Relaxed structures from a DFT study of Ca on Ga's site at the threading edge (a-type) dislocation in GaN (P63mc)

They can include metastable forms and reference structures, such as a clean host or a free molecule. Learned potentials proposed many of the starting structures, and made any amorphous part.

The defect in the dipole's cell (CaGa339N340, net moment 1 μB), relaxed in r2SCAN:
680
Lattice="27.1075 0 -0.0001 1.6682 27.6389 -0.0003 0 0 10.3674" pbc="T T T"
Ga 22.821 0.214 0.003
Ga 16.054 0.332 0.002
Ga 26.225 0.365 0.001
Ga 2.525 0.548 0.001
Ga 12.663 0.524 0
Ga 5.919 0.701 0.001
Ga 9.277 0.695 0.001
Ga 24.463 2.953 -0.001
Ga 0.729 3.097 -0.001
Ga 7.605 3.465 0
Ga 21.159 8.372 -0.001
Ga 24.295 8.402 -0.001
Ga 27.405 8.521 -0.001
Ga 22.707 11.148 0.001
Ga 19.635 11.171 0
Ga 25.767 11.242 0
Ga 16.596 11.305 -0.001
Ga 21.176 13.905 0.001
Ga 18.151 14.033 0
Ga 24.224 13.952 0.002
Ga 22.711 16.609 0.005
Ga 19.673 16.703 0.003
Ga 1.527 17.164 -0.001
Ga 4.562 17.338 -0.001
Ga 18.374 19.757 0
Ga 26.984 19.877 0
Ga 2.946 20.053 0
Ga 12.315 20.104 0
Ga 6.064 20.151 0
Ga 9.197 20.168 0
Ga 7.614 22.91 -0.001
Ga 10.843 22.892 -0.001
Ga 22.781 25.101 0.005
Ga 26.287 25.269 0.003
Ga 2.587 25.455 0.001
Ga 5.94 25.593 0
Ga 9.253 25.635 0
Ga 21.222 19.082 0.165
N 18.033 8.438 1.948
N 21.16 8.379 1.948
N 24.295 8.409 1.948
N 27.407 8.533 1.946
N 14.942 8.581 1.946
N 3.333 8.752 1.937
N 11.927 8.796 1.935
N 6.156 9.158 1.889
N 9.112 9.187 1.885
N 19.642 11.191 1.941
N 22.704 11.166 1.941
N 16.609 11.331 1.941
N 25.756 11.263 1.94
N 1.651 11.474 1.938
N 13.617 11.54 1.937
N 4.583 11.785 1.923
N 10.686 11.822 1.921
N 7.631 11.925 1.916
N 21.181 13.94 1.933
N 24.206 13.986 1.934
N 18.175 14.075 1.937
N 27.195 14.199 1.936
N 15.195 14.295 1.938
N 3.053 14.471 1.934
N 12.221 14.522 1.933
N 6.094 14.63 1.931
N 9.176 14.646 1.931
N 22.69 16.693 1.924
N 19.717 16.8 1.931
N 25.653 16.902 1.929
N 16.76 17.047 1.939
N 1.511 17.184 1.939
N 13.767 17.253 1.939
N 4.552 17.351 1.939
N 7.636 17.415 1.939
N 10.721 17.382 1.939
N 21.263 19.565 1.917
N 24.081 19.564 1.904
N 18.389 19.789 1.946
N 27.001 19.89 1.94
N 15.387 19.978 1.938
N 2.953 20.061 1.942
N 12.314 20.111 1.944
N 6.065 20.154 1.944
N 9.197 20.171 1.945
N 20.487 22.472 1.924
N 24.978 22.493 1.938
N 28.246 22.699 1.947
N 19.452 0.148 1.967
N 22.81 0.162 1.973
N 16.055 0.3 1.968
N 26.222 0.327 1.965
N 2.522 0.514 1.964
N 12.661 0.498 1.965
N 5.917 0.679 1.969
N 9.274 0.676 1.97
N 17.82 2.918 1.963
N 21.134 2.871 1.962
N 24.458 2.921 1.964
N 0.728 3.065 1.963
N 14.461 3.067 1.964
N 4.144 3.26 1.967
N 11.057 3.269 1.968
N 7.604 3.456 1.981
N 19.519 5.623 1.957
N 22.772 5.616 1.957
N 16.256 5.709 1.959
N 26.048 5.689 1.959
N 2.269 5.847 1.962
N 12.943 5.875 1.962
N 5.687 6.118 1.973
N 9.532 6.151 1.972
N 17.316 22.608 1.958
N 4.379 22.834 1.952
N 14.07 22.785 1.954
N 7.614 22.9 1.953
N 10.841 22.884 1.954
N 22.8 24.996 1.996
N 19.315 25.165 1.976
N 26.291 25.228 1.968
N 2.588 25.425 1.96
N 15.909 25.377 1.96
N 12.561 25.548 1.961
N 5.938 25.571 1.961
N 9.25 25.617 1.962
Ga 19.468 2.005 2.591
Ga 22.8 2.017 2.593
Ga 16.108 2.142 2.592
Ga 26.176 2.164 2.594
Ga 2.474 2.35 2.596
Ga 12.719 2.338 2.595
Ga 5.903 2.534 2.599
Ga 9.303 2.533 2.598
Ga 21.142 4.715 2.591
Ga 17.867 4.763 2.591
Ga 24.424 4.762 2.592
Ga 0.641 4.897 2.593
Ga 14.559 4.903 2.591
Ga 4.034 5.091 2.598
Ga 11.177 5.106 2.596
Ga 7.601 5.318 2.634
Ga 16.437 7.547 2.593
Ga 19.577 7.463 2.593
Ga 22.737 7.455 2.593
Ga 25.893 7.525 2.593
Ga 1.906 7.666 2.594
Ga 13.341 7.697 2.593
Ga 4.93 7.877 2.594
Ga 10.337 7.906 2.592
Ga 21.166 10.211 2.593
Ga 24.258 10.242 2.593
Ga 18.084 10.274 2.593
Ga 15.044 10.422 2.591
Ga 27.324 10.368 2.593
Ga 3.224 10.587 2.589
Ga 12.052 10.634 2.587
Ga 6.14 10.948 2.587
Ga 9.137 10.971 2.585
Ga 19.642 13.016 2.591
Ga 22.705 12.987 2.592
Ga 25.759 13.088 2.591
Ga 16.62 13.167 2.59
Ga 1.652 13.309 2.588
Ga 13.637 13.382 2.587
Ga 4.615 13.595 2.59
Ga 10.668 13.63 2.589
Ga 7.639 13.72 2.589
Ga 21.173 15.749 2.589
Ga 24.227 15.796 2.59
Ga 18.165 15.905 2.588
Ga 27.217 16.026 2.589
Ga 15.2 16.138 2.588
Ga 3.079 16.296 2.59
Ga 12.211 16.348 2.589
Ga 6.111 16.446 2.591
Ga 9.172 16.462 2.59
Ga 22.659 18.496 2.587
Ga 19.757 18.641 2.586
Ga 25.64 18.708 2.59
Ga 16.828 18.894 2.588
Ga 1.479 19.016 2.591
Ga 13.816 19.089 2.588
Ga 4.535 19.178 2.591
Ga 7.637 19.241 2.59
Ga 10.742 19.21 2.59
Ga 18.886 21.593 2.559
Ga 26.725 21.705 2.589
Ga 15.643 21.803 2.574
Ga 2.804 21.886 2.587
Ga 12.43 21.941 2.586
Ga 6.016 21.984 2.588
Ga 9.224 22.002 2.588
Ga 20.977 24.186 2.622
Ga 24.619 24.307 2.596
Ga 17.546 24.43 2.574
Ga 28.051 24.52 2.589
Ga 14.193 24.616 2.585
Ga 4.299 24.665 2.589
Ga 7.605 24.735 2.59
Ga 10.89 24.72 2.589
Ga 22.792 26.889 2.595
Ga 19.385 27.014 2.581
Ga 26.221 27.066 2.593
Ga 15.983 27.21 2.59
Ga 2.528 27.256 2.593
Ga 5.919 27.412 2.592
Ga 12.602 27.391 2.591
Ga 9.263 27.462 2.592
Ga 7.643 8.439 2.715
Ga 23.813 21.229 2.725
N 21.144 4.731 4.55
N 17.871 4.78 4.55
N 24.424 4.781 4.55
N 16.446 7.544 4.537
N 19.581 7.464 4.54
N 22.736 7.457 4.54
N 25.886 7.526 4.538
N 1.889 7.659 4.532
N 13.362 7.685 4.531
N 4.898 7.854 4.522
N 10.375 7.879 4.52
N 7.647 8.147 4.509
N 21.166 10.204 4.535
N 24.263 10.233 4.534
N 18.08 10.261 4.534
N 15.039 10.403 4.532
N 27.331 10.353 4.532
N 3.234 10.569 4.527
N 12.045 10.615 4.526
N 6.157 10.905 4.504
N 9.124 10.93 4.502
N 19.634 12.999 4.528
N 22.711 12.973 4.529
N 16.606 13.145 4.529
N 25.776 13.07 4.528
N 1.671 13.289 4.529
N 13.623 13.359 4.529
N 4.633 13.571 4.521
N 10.654 13.606 4.52
N 7.641 13.699 4.516
N 21.173 15.722 4.519
N 24.248 15.772 4.519
N 18.15 15.875 4.523
N 27.23 16.01 4.527
N 15.191 16.116 4.531
N 3.093 16.277 4.529
N 12.2 16.328 4.529
N 6.117 16.431 4.527
N 9.168 16.446 4.527
N 22.696 18.431 4.496
N 19.744 18.573 4.506
N 25.62 18.708 4.52
N 16.839 18.874 4.531
N 1.474 19.001 4.534
N 13.817 19.072 4.535
N 4.534 19.168 4.535
N 7.636 19.234 4.536
N 10.741 19.199 4.536
N 23.547 21.319 4.548
N 26.677 21.707 4.548
N 15.65 21.799 4.54
N 2.792 21.889 4.545
N 12.433 21.941 4.545
N 6.012 21.988 4.544
N 9.224 22.005 4.544
N 17.546 24.461 4.549
N 19.468 2.031 4.557
N 22.803 2.042 4.557
N 16.107 2.177 4.554
N 26.178 2.195 4.554
N 2.474 2.383 4.558
N 12.717 2.37 4.559
N 5.904 2.557 4.567
N 9.3 2.555 4.568
N 0.636 4.921 4.55
N 14.565 4.925 4.55
N 4.03 5.119 4.559
N 11.181 5.131 4.559
N 7.602 5.328 4.593
N 18.91 21.584 4.563
N 20.991 24.229 4.602
N 24.623 24.323 4.565
N 28.046 24.538 4.554
N 14.193 24.634 4.551
N 4.296 24.683 4.552
N 10.889 24.734 4.551
N 7.604 24.75 4.551
N 22.794 26.914 4.568
N 19.383 27.063 4.55
N 26.224 27.099 4.558
N 15.98 27.245 4.556
N 2.529 27.288 4.555
N 5.92 27.437 4.557
N 12.599 27.415 4.558
N 9.262 27.483 4.558
Ga 19.447 0.18 5.189
Ga 22.809 0.192 5.184
Ga 16.048 0.341 5.186
Ga 26.222 0.363 5.185
Ga 2.525 0.548 5.185
Ga 12.659 0.529 5.185
Ga 5.919 0.7 5.184
Ga 9.276 0.695 5.184
Ga 17.818 2.942 5.182
Ga 21.134 2.892 5.183
Ga 24.458 2.946 5.182
Ga 0.727 3.096 5.183
Ga 14.46 3.096 5.182
Ga 4.145 3.294 5.183
Ga 11.058 3.301 5.182
Ga 7.605 3.466 5.184
Ga 19.521 5.631 5.18
Ga 22.771 5.625 5.181
Ga 16.26 5.718 5.178
Ga 26.044 5.701 5.179
Ga 2.263 5.86 5.175
Ga 12.95 5.886 5.173
Ga 5.691 6.143 5.17
Ga 9.529 6.18 5.168
Ga 18.034 8.429 5.182
Ga 21.159 8.373 5.183
Ga 24.294 8.403 5.183
Ga 27.404 8.521 5.183
Ga 14.947 8.565 5.181
Ga 3.328 8.731 5.181
Ga 11.937 8.774 5.179
Ga 6.192 9.101 5.16
Ga 9.086 9.131 5.157
Ga 19.636 11.175 5.184
Ga 22.706 11.151 5.184
Ga 25.766 11.244 5.184
Ga 16.599 11.311 5.182
Ga 1.665 11.452 5.181
Ga 13.609 11.518 5.179
Ga 4.607 11.756 5.176
Ga 10.669 11.793 5.174
Ga 7.635 11.899 5.173
Ga 21.176 13.915 5.185
Ga 18.159 14.049 5.182
Ga 24.221 13.96 5.184
Ga 27.214 14.178 5.181
Ga 15.18 14.274 5.18
Ga 3.076 14.448 5.18
Ga 12.205 14.5 5.18
Ga 6.105 14.614 5.179
Ga 9.171 14.629 5.179
Ga 22.702 16.639 5.185
Ga 19.698 16.746 5.186
Ga 25.665 16.89 5.182
Ga 16.749 17.032 5.182
Ga 1.528 17.163 5.182
Ga 13.758 17.235 5.183
Ga 4.563 17.337 5.183
Ga 7.639 17.405 5.182
Ga 10.717 17.369 5.183
Ga 24.048 19.587 5.177
Ga 18.415 19.771 5.193
Ga 26.99 19.876 5.181
Ga 15.401 19.966 5.187
Ga 2.95 20.053 5.184
Ga 12.321 20.103 5.184
Ga 6.067 20.151 5.184
Ga 9.2 20.167 5.184
Ga 24.924 22.492 5.176
Ga 17.313 22.628 5.185
Ga 28.23 22.707 5.178
Ga 4.377 22.845 5.182
Ga 14.081 22.792 5.182
Ga 7.616 22.909 5.183
Ga 10.847 22.891 5.182
Ga 22.806 25.039 5.203
Ga 19.276 25.242 5.194
Ga 26.29 25.264 5.188
Ga 15.907 25.405 5.186
Ga 2.587 25.455 5.185
Ga 5.94 25.593 5.184
Ga 9.253 25.634 5.184
Ga 12.563 25.567 5.183
Ga 21.26 19.252 5.344
Ga 20.413 22.551 5.395
N 16.045 0.319 7.148
N 26.222 0.328 7.148
N 2.522 0.514 7.148
N 12.658 0.502 7.149
N 17.819 2.922 7.147
N 21.135 2.874 7.146
N 24.46 2.922 7.146
N 0.728 3.065 7.146
N 14.456 3.074 7.146
N 19.52 5.624 7.141
N 22.773 5.616 7.141
N 16.255 5.71 7.142
N 26.049 5.69 7.142
N 2.269 5.847 7.145
N 12.941 5.878 7.145
N 18.033 8.438 7.131
N 21.16 8.378 7.132
N 24.295 8.409 7.131
N 27.407 8.532 7.129
N 14.941 8.581 7.129
N 3.334 8.751 7.121
N 11.926 8.797 7.118
N 6.156 9.158 7.073
N 9.112 9.187 7.069
N 19.642 11.189 7.124
N 22.705 11.164 7.124
N 16.608 11.329 7.124
N 25.757 11.26 7.123
N 1.652 11.474 7.122
N 13.617 11.54 7.121
N 4.583 11.785 7.106
N 10.685 11.822 7.104
N 7.631 11.925 7.1
N 21.181 13.934 7.116
N 24.209 13.979 7.116
N 18.173 14.07 7.118
N 27.195 14.198 7.12
N 15.195 14.294 7.122
N 3.053 14.471 7.118
N 12.22 14.522 7.117
N 6.094 14.631 7.115
N 9.175 14.646 7.114
N 22.695 16.671 7.103
N 19.712 16.785 7.111
N 25.654 16.901 7.116
N 16.758 17.047 7.121
N 1.512 17.184 7.122
N 13.766 17.253 7.123
N 4.552 17.351 7.122
N 7.635 17.415 7.122
N 10.721 17.382 7.122
N 21.268 19.529 7.142
N 24.08 19.553 7.096
N 18.388 19.779 7.109
N 27 19.889 7.122
N 15.387 19.981 7.126
N 2.952 20.061 7.126
N 12.313 20.111 7.127
N 6.065 20.154 7.128
N 9.196 20.171 7.128
N 24.976 22.494 7.133
N 17.293 22.62 7.128
N 28.243 22.698 7.133
N 4.379 22.834 7.136
N 14.065 22.786 7.135
N 7.613 22.9 7.137
N 10.839 22.884 7.136
N 19.272 25.223 7.145
N 2.588 25.425 7.144
N 15.901 25.383 7.147
N 12.558 25.55 7.145
N 5.938 25.571 7.144
N 9.249 25.618 7.145
N 19.448 0.154 7.157
N 22.813 0.167 7.151
N 5.916 0.679 7.153
N 9.273 0.677 7.153
N 4.144 3.26 7.151
N 11.056 3.271 7.152
N 7.603 3.457 7.165
N 5.687 6.119 7.157
N 9.531 6.151 7.156
N 20.525 22.472 7.247
N 22.816 25.014 7.16
N 26.292 25.229 7.152
Ga 19.468 2.011 7.777
Ga 22.802 2.021 7.777
Ga 16.102 2.153 7.779
Ga 26.177 2.164 7.777
Ga 2.474 2.35 7.779
Ga 12.717 2.34 7.779
Ga 5.903 2.534 7.782
Ga 9.302 2.534 7.782
Ga 21.143 4.717 7.776
Ga 17.867 4.765 7.775
Ga 24.425 4.763 7.775
Ga 0.641 4.897 7.776
Ga 14.556 4.907 7.775
Ga 4.034 5.091 7.781
Ga 11.176 5.107 7.78
Ga 7.601 5.318 7.818
Ga 16.436 7.548 7.776
Ga 19.577 7.463 7.777
Ga 22.737 7.455 7.777
Ga 25.894 7.525 7.777
Ga 1.906 7.666 7.778
Ga 13.34 7.698 7.777
Ga 4.931 7.877 7.778
Ga 10.337 7.907 7.775
Ga 21.166 10.21 7.776
Ga 24.259 10.241 7.777
Ga 18.083 10.273 7.776
Ga 15.043 10.421 7.775
Ga 27.325 10.367 7.776
Ga 3.224 10.587 7.772
Ga 12.051 10.635 7.77
Ga 6.14 10.948 7.771
Ga 9.137 10.971 7.769
Ga 19.64 13.013 7.774
Ga 22.706 12.984 7.774
Ga 25.762 13.085 7.774
Ga 16.618 13.164 7.772
Ga 1.653 13.309 7.772
Ga 13.636 13.382 7.771
Ga 4.615 13.595 7.773
Ga 10.668 13.63 7.772
Ga 7.639 13.72 7.772
Ga 21.172 15.742 7.769
Ga 24.232 15.787 7.77
Ga 18.161 15.898 7.766
Ga 27.219 16.026 7.773
Ga 15.199 16.137 7.772
Ga 3.08 16.296 7.774
Ga 12.21 16.348 7.774
Ga 6.111 16.446 7.774
Ga 9.172 16.462 7.774
Ga 22.661 18.466 7.763
Ga 19.753 18.622 7.76
Ga 25.641 18.709 7.777
Ga 16.827 18.892 7.776
Ga 1.479 19.017 7.774
Ga 13.814 19.089 7.774
Ga 4.535 19.178 7.774
Ga 7.636 19.242 7.774
Ga 10.741 19.21 7.774
Ga 18.836 21.578 7.79
Ga 26.718 21.704 7.772
Ga 15.633 21.807 7.776
Ga 2.802 21.886 7.771
Ga 12.427 21.941 7.771
Ga 6.015 21.984 7.772
Ga 9.223 22.002 7.772
Ga 20.956 24.286 7.791
Ga 24.618 24.313 7.785
Ga 17.542 24.437 7.777
Ga 28.051 24.52 7.774
Ga 14.19 24.617 7.773
Ga 4.299 24.665 7.773
Ga 7.605 24.735 7.773
Ga 10.889 24.72 7.773
Ga 22.799 26.901 7.782
Ga 19.368 27.041 7.79
Ga 26.222 27.069 7.776
Ga 15.979 27.216 7.777
Ga 2.528 27.256 7.776
Ga 5.919 27.412 7.776
Ga 12.601 27.392 7.776
Ga 9.263 27.463 7.776
Ga 7.643 8.439 7.899
Ga 23.768 21.234 7.863
N 19.467 2.039 9.741
N 22.813 2.059 9.74
N 16.104 2.176 9.741
N 26.18 2.198 9.738
N 2.475 2.383 9.742
N 12.717 2.368 9.743
N 21.144 4.734 9.734
N 17.869 4.781 9.734
N 24.427 4.787 9.733
N 0.637 4.922 9.734
N 14.564 4.924 9.735
N 4.03 5.119 9.743
N 11.181 5.13 9.744
N 16.445 7.543 9.721
N 19.58 7.464 9.724
N 22.736 7.458 9.724
N 25.888 7.527 9.721
N 1.889 7.66 9.716
N 13.361 7.684 9.715
N 4.898 7.854 9.706
N 10.374 7.878 9.703
N 7.646 8.147 9.693
N 21.166 10.202 9.718
N 24.264 10.232 9.718
N 18.079 10.258 9.718
N 15.036 10.399 9.716
N 27.333 10.353 9.716
N 3.234 10.569 9.711
N 12.043 10.613 9.71
N 6.157 10.905 9.688
N 9.123 10.929 9.686
N 19.632 12.992 9.712
N 22.712 12.969 9.712
N 16.599 13.135 9.712
N 25.779 13.067 9.712
N 1.67 13.291 9.713
N 13.617 13.354 9.713
N 4.632 13.571 9.705
N 10.652 13.606 9.704
N 7.64 13.699 9.7
N 21.171 15.712 9.704
N 24.256 15.761 9.702
N 18.129 15.85 9.703
N 27.227 16.014 9.711
N 15.177 16.103 9.714
N 3.091 16.278 9.713
N 12.195 16.326 9.713
N 6.115 16.431 9.711
N 9.166 16.446 9.711
N 22.706 18.401 9.677
N 19.693 18.52 9.683
N 25.604 18.721 9.707
N 16.805 18.837 9.715
N 1.468 19.003 9.718
N 13.805 19.069 9.719
N 4.531 19.169 9.719
N 7.633 19.234 9.719
N 10.735 19.199 9.719
N 23.495 21.343 9.71
N 18.774 21.485 9.705
N 26.663 21.707 9.731
N 15.626 21.803 9.734
N 2.786 21.889 9.729
N 12.424 21.942 9.729
N 6.009 21.988 9.728
N 9.22 22.005 9.728
N 17.569 24.45 9.744
N 21.06 24.426 9.712
N 28.045 24.539 9.738
N 14.194 24.636 9.737
N 4.296 24.683 9.736
N 10.889 24.735 9.735
N 7.604 24.751 9.735
N 26.229 27.105 9.741
N 15.981 27.241 9.741
N 2.53 27.288 9.739
N 5.92 27.437 9.741
N 12.599 27.416 9.742
N 9.262 27.484 9.742
N 5.904 2.557 9.751
N 9.3 2.555 9.752
N 7.602 5.328 9.777
N 24.618 24.336 9.753
N 22.827 26.972 9.752
N 19.373 27.064 9.754
Ca 21.071 22.128 10.003
Ga 6.191 9.101 10.344
Ga 9.086 9.13 10.341
Ga 24.918 22.499 10.348
Ga 19.445 0.182 10.361
Ga 17.816 2.942 10.365
Ga 21.135 2.894 10.365
Ga 14.46 3.094 10.366
Ga 4.146 3.294 10.366
Ga 11.059 3.3 10.365
Ga 19.52 5.631 10.364
Ga 22.772 5.627 10.364
Ga 16.259 5.717 10.362
Ga 26.047 5.704 10.363
Ga 2.264 5.86 10.358
Ga 12.95 5.885 10.357
Ga 5.691 6.143 10.354
Ga 9.53 6.179 10.352
Ga 18.033 8.427 10.366
Ga 14.946 8.563 10.366
Ga 3.329 8.731 10.365
Ga 11.936 8.773 10.363
Ga 1.664 11.454 10.364
Ga 13.607 11.514 10.363
Ga 4.606 11.756 10.359
Ga 10.668 11.793 10.358
Ga 7.634 11.899 10.357
Ga 27.213 14.18 10.365
Ga 15.174 14.266 10.363
Ga 3.075 14.449 10.364
Ga 12.203 14.499 10.363
Ga 6.105 14.614 10.363
Ga 9.17 14.629 10.363
Ga 25.662 16.896 10.364
Ga 16.733 17.016 10.366
Ga 13.754 17.233 10.365
Ga 7.637 17.406 10.366
Ga 10.715 17.369 10.366
Ga 24.024 19.599 10.354
Ga 15.392 19.967 10.362
Ga 17.359 22.593 10.355
Ga 28.223 22.707 10.36
Ga 4.374 22.845 10.366
Ga 14.076 22.792 10.365
Ga 19.362 25.183 10.366
Ga 15.927 25.392 10.363
Ga 12.566 25.567 10.366
